DFT results

Formula & Case & Functional & Remark & Heat of reaction ΔH at 298 K [kJ mol⁻¹] \\
\hline
gas-phase protolysis Sc(MeCp)3 + N2H4 → Sc(NH2NH)(MeCp)2 + MeCpH & MeCpH: 1-methylcyclopentadiene & PBE0-D3(BJ)//ωB97X-D3(BJ) & the same calculation in ωB97M-V missed its lab check on transition metals' reaction enthalpies & -19.1 \\
the gas-phase abstraction Rh(Me-amd)(CO)2 + NH2 → Rh(CH3NC(CH3)NCH2)(CO)2 + NH3 & Me-amd: N,N'-dimethylacetamidinate & PBE0-D3(BJ)//ωB97X-D3(BJ) & the same calculation in ωB97M-V missed its lab check on transition metals' reaction enthalpies & -91.3 \\